TiCoCu (I4mm, No. 107)
functional: r2SCAN meta-GGA
Ti local moment: -0.33 μB
Co local moment: 1.30 μB
Cu local moment: -0.04 μB